Simulation summary

AM05 gives the (100) surface of BaPt<sub>2</sub>Zn<sub>2</sub> in I4/mmm (6.5 Å thick) a calculated band gap of 0.00 eV. hybrid DFT (HSE06) predicts that a neutral interstitial copper atom in Ga<sub>5</sub>AlAs<sub>2</sub>Sb<sub>4</sub> in Pmm2 (pure-element reservoirs, 24-atom supercell) (remark: doubtful: it includes the strain energy of another functional's geometry) has a formation energy of 1.51 eV. SevenNet-l3i5 (machine-learned potential) gives Mo substituting for Zr (site 3 of 3) in HfZr5N5 in P-1 (1 in 15) a substitution energy of 3.19 eV. hybrid DFT (HSE06) gives ScNiAl<sub>5</sub> in P4/mmm a calculated band gap of 0.00 eV. BLYP gives Pb substituting for Mg in ilmenite-type MgGeO3 in R-3 (1 in 8) (remark: doubtful: it includes the strain energy of another functional's geometry) a substitution energy of 5.84 eV. In the lab, LiNbO3 (R3c) shows a band gap of 3.9 eV. hybrid DFT (HSE06) predicts that ferroelectric LiNbO3 in R3c has a calculated widest gap near the Fermi level of 5.032 eV and a calculated gap between filled and empty levels of 5.032 eV. rev-vdW-DF2 predicts that Pt<sub>2</sub>S<sub>3</sub>Te in Pm has a volume of 19.8 Å³/atom. HSE06+D3(BJ) gives the neutral carbon vacancy (site 3 of 5) in MgC<sub>5</sub>P<sub>2</sub>H<sub>16</sub>O<sub>9</sub>Cl<sub>2</sub> in P-1 (pure-element reservoirs, 70-atom supercell) (remark: doubtful: it includes the strain energy of another functional's geometry) a formation energy of 0.83 eV. TASK predicts that K<sub>3</sub>NaH<sub>4</sub>S<sub>4</sub> in P1 has an onset of strong absorption (10 per μm) of 7.823 eV, a reflectance at 589 nm of 3.565 %, a refractive index at 589 nm of 1.466, an extinction coefficient at 589 nm of 0.000, a refractive index at 193 nm of 1.675 and an extinction coefficient at 193 nm of 0.023. MACE-MPA-0 (machine-learned potential) gives phosphorus replacing selenium in Ag<sub>3</sub>NO<sub>3</sub>Se in R3c (substitution level 1/4) a substitution energy of -5.16 eV. PET-MAD-S 1.6 (machine-learned potential) gives Al<sub>3</sub>Ga<sub>3</sub>NP<sub>3</sub>As<sub>2</sub> in Pm a shear modulus (Hill average) of 50.99 GPa, a Young's modulus (Hill average) of 127.1 GPa, a highest zone-centre vibration of the computed cell of 541.9 cm⁻¹, an energy of mixing from Ga6NP3As2 and Al6NP3As2 in the Pm structure of 12.67 meV/atom, a Poisson's ratio (Hill average) of 0.247 and a Vickers hardness (empirical estimate) of 7.700 GPa. DFT (r2SCAN) predicts that the (11-20) surface of SrAu<sub>2</sub>AgAl<sub>2</sub> in P-3m1 (8.8 Å thick) has a mean distance to the nearest neighbour of 2.707 Å, a distance between the film's outermost nuclei of 6.730 Å and a shortest distance between two atoms of 2.515 Å. DFT-PBEsol gives MgCdZn<sub>4</sub>O<sub>6</sub> in Pm a calculated widest gap near the Fermi level of 0.582 eV and a calculated gap between filled and empty levels of 0.582 eV. DFT-PBEsol predicts that Lu<sub>4</sub>Sc<sub>2</sub>Zn<sub>5</sub>Si in Cm has a volume of 19.2 Å³/atom. hybrid DFT (HSE06) gives the (100) surface of Ti<sub>2</sub>Ga<sub>3</sub> in P4/m (21.7 Å thick) (remark: doubtful: it includes the strain energy of another functional's geometry) a surface energy of 1.73 J/m2. DFT (LDA) gives Li<sub>3</sub>Ti<sub>4</sub>O<sub>8</sub> in C2/m a density of states within about 0.4 eV of the Fermi level of 0.256 states/eV per atom.